Computed values

When an O atom (bonded to 1 Ga and 3 Zn; to 1 Ga and 2 Zn without the defect; 3.19 Å from the defect) at interstitial H (charge +1; as a hydroxyl; nearest metals Zn at 2.4 Å, Zn at 2.4 Å, Zn at 2.6 Å, Ga at 2.8 Å and Zn at 2.8 Å) in amorphous indium gallium zinc oxide with an atomic ratio of In:Ga:Zn = 1:3:6 is calculated with LAK on r²SCAN geometries (remark: such values missed their lab check; a learned potential made the glass; includes a lasting rearrangement of the glass), the ¹⁷O quadrupolar coupling constant C_Q is -2.95 MHz. We ran LAK on r²SCAN geometries on an O atom (neighbours Zn at 1.95 Å (which has 4 O), Zn at 2.04 Å (3 O), Zn at 2.05 Å (4 O), In at 2.14 Å (5 O); 2.53 Å from the defect) at an O vacancy holding one H (charge +1; as H on metal; the missing O was bonded to 1 In and 3 Zn; nearest metals Zn at 1.8 Å, Zn at 1.8 Å, Zn at 2.0 Å, In at 2.4 Å and Ga at 3.6 Å) in amorphous indium gallium zinc oxide with an atomic ratio of In:Ga:Zn = 1:1:4 (remark: such values missed their lab check; a learned potential made the glass) and found that its ¹⁷O quadrupolar coupling constant C_Q is -2.16 MHz and its quadrupolar asymmetry is 0.68. We ran DFT-r2SCAN on an O atom (bonded to 2 In and 2 Ga; 2.51 Å from the defect) at an O vacancy (charge +2; the missing O was bonded to 1 In, 2 Ga and 1 Zn; nearest metals In at 2.3 Å, Zn at 2.4 Å, Ga at 2.6 Å, Ga at 2.7 Å and Ga at 3.1 Å) in amorphous indium gallium zinc oxide with an atomic ratio of In:Ga:Zn = 3:2:1 (remark: such values missed their lab check; a learned potential made the glass) and found that its ¹⁷O quadrupolar coupling constant C_Q is -1.69 MHz and its quadrupolar asymmetry is 0.39. When an O atom (bonded to 3 Ga at 1.84 to 1.90 Å) in amorphous indium gallium zinc oxide with an atomic ratio of In:Ga:Zn = 2:3:1 (sample 7, generated by quenching, no defect introduced) is calculated with LAK on r²SCAN geometries (remark: such values missed their lab check; a learned potential made the glass), the ¹⁷O quadrupolar coupling constant C_Q is 5.62 MHz. We ran HSE06 on r²SCAN geometries on an O atom (bonded to 3 Ga; 2.47 Å from the defect) at interstitial H (charge +1; as a hydroxyl; nearest metals Ga at 2.5 Å, Ga at 2.5 Å, Ga at 2.7 Å, Ga at 2.9 Å and Ga at 3.1 Å) in Ga2O3 with an amorphous structure (remark: such values missed their lab check; a learned potential made the glass) and found that its ¹⁷O quadrupolar coupling constant C_Q is 5.88 MHz. When an O atom (bonded to 3 Ga; to 2 Ga and 1 Zn without the defect; 2.59 Å from the defect) at interstitial H (charge -1; as H on metal; nearest metals Ga at 1.6 Å, Zn at 2.0 Å, Ga at 3.1 Å, Zn at 3.1 Å and Zn at 3.2 Å) in amorphous Ga-Zn-O with Ga:Zn = 5:1 is calculated with LAK on r²SCAN geometries (remark: such values missed their lab check; a learned potential made the glass; usually not the lowest form at this charge; includes a lasting rearrangement of the glass), the ¹⁷O quadrupolar coupling constant C_Q is 3.48 MHz. When an O atom (bonded to 1 In and 2 Ga; 3.35 Å from the defect) at an O vacancy (charge +2; the missing O was bonded to 3 Ga; nearest metals Ga at 2.0 Å, Ga at 2.2 Å, Ga at 2.3 Å, Ga at 3.2 Å and In at 3.5 Å) in amorphous In-Ga oxide (In:Ga = 1:1) is calculated with HSE06 on r²SCAN geometries (remark: such values missed their lab check; a learned potential made the glass), the ¹⁷O quadrupolar coupling constant C_Q is 5.69 MHz. When an O atom (bonded to 3 In and 1 Ga; 2.91 Å from the defect) at an O vacancy holding one H (charge +1; as H on metal; the missing O was bonded to 3 In and 1 Ga; nearest metals Ga at 1.8 Å, In at 2.2 Å, In at 2.3 Å, In at 2.8 Å and Ga at 3.4 Å) in amorphous In-Ga-O with In:Ga = 3:1 is calculated with LAK on r²SCAN geometries (remark: such values missed their lab check; a learned potential made the glass), the ¹⁷O quadrupolar coupling constant C_Q is 1.59 MHz. When an O atom (bonded to 1 In and 2 Ga at 1.87 to 2.17 Å) in amorphous In-Ga-O with In:Ga = 2:1 (sample 4, generated by quenching, no defect introduced) is calculated with LAK on r²SCAN geometries (remark: such values missed their lab check; a learned potential made the glass), the ¹⁷O quadrupolar coupling constant C_Q is 4.57 MHz. When an O atom (neighbours Ga at 1.80 Å (which has 4 O), Ga at 1.93 Å (5 O), Ga at 1.93 Å (4 O); 3.21 Å from the defect) at interstitial H (charge -1; as H on metal; nearest metals Ga at 1.5 Å, Ga at 2.3 Å, Ga at 2.9 Å, Ga at 3.3 Å and In at 3.4 Å) in amorphous In-Ga oxide (In:Ga = 1:5) is calculated with LAK on r²SCAN geometries (remark: such values missed their lab check; a learned potential made the glass; usually not the lowest form at this charge), the ¹⁷O quadrupolar coupling constant C_Q is 5.01 MHz and the quadrupolar asymmetry is 0.83. We ran LAK on r²SCAN geometries on an O atom (bonded to 3 In; 3.56 Å from the defect) at interstitial H (charge -1; as H on metal; nearest metals Zn at 1.7 Å, In at 2.0 Å, Zn at 2.5 Å, In at 3.1 Å and In at 3.3 Å) in amorphous In-Zn-O with In:Zn = 2:1 (remark: such values missed their lab check; a learned potential made the glass; usually not the lowest form at this charge; includes a lasting rearrangement of the glass) and found that its ¹⁷O quadrupolar coupling constant C_Q is 4.31 MHz. When an O atom (bonded to 3 In at 2.04 to 2.11 Å) in amorphous indium gallium zinc oxide with an atomic ratio of In:Ga:Zn = 10:1:1 (sample 5, generated by quenching, no defect introduced) is calculated with r²SCAN with semicore states (remark: such values missed their lab check; a learned potential made the glass), the ¹⁷O quadrupolar coupling constant C_Q is -3.64 MHz. We ran LAK on r²SCAN geometries on an O atom (bonded to 1 In and 2 Ga; 3.16 Å from the defect) at interstitial H (charge -1; as H on metal; nearest metals Ga at 1.7 Å, In at 1.9 Å, Ga at 3.0 Å, Ga at 3.3 Å and In at 3.3 Å) in amorphous In-Ga-O with In:Ga = 1:2 (remark: such values missed their lab check; a learned potential made the glass; usually not the lowest form at this charge) and found that its ¹⁷O quadrupolar coupling constant C_Q is 5.55 MHz. When an O atom (bonded to 1 In and 2 Ga; 3.36 Å from the defect) at an O vacancy holding two H (charge +2; as one H on metal and a hydroxyl; the missing O was bonded to 3 In and 1 Zn; nearest metals In at 2.1 Å, In at 2.1 Å, Zn at 2.5 Å, In at 2.6 Å and Zn at 3.2 Å) in amorphous indium gallium zinc oxide with an atomic ratio of In:Ga:Zn = 2:1:3 is calculated with HSE06 on r²SCAN geometries (remark: such values missed their lab check; a learned potential made the glass), the ¹⁷O quadrupolar coupling constant C_Q is 5.13 MHz. We ran LAK on r²SCAN geometries on an O atom (bonded to 2 In, 1 Ga and 1 Zn; 2.65 Å from the defect) at an O vacancy holding one H (charge +1; as H on metal; the missing O was bonded to 1 In and 2 Ga; nearest metals Ga at 1.9 Å, Ga at 2.2 Å, In at 2.8 Å, In at 3.4 Å and In at 3.5 Å) in amorphous In-Ga-Zn oxide (In:Ga:Zn = 3:1:1) (remark: such values missed their lab check; a learned potential made the glass) and found that its ¹⁷O quadrupolar coupling constant C_Q is -2.42 MHz. When an O atom (bonded to 2 In and 2 Zn at 1.97 to 2.16 Å) in amorphous In-Zn-O with In:Zn = 5:1 (sample 4, generated by quenching, no defect introduced) is calculated with r²SCAN with semicore states (remark: such values missed their lab check; a learned potential made the glass), the ¹⁷O quadrupolar coupling constant C_Q is -1.44 MHz.